First-principles data

Calculations on Pd2AlCu [Pmma] (2 + 2 superlattice) with DFT (r2SCAN) yield a mean distance from Al to its 8 nearest neighbours of 2.614 Å.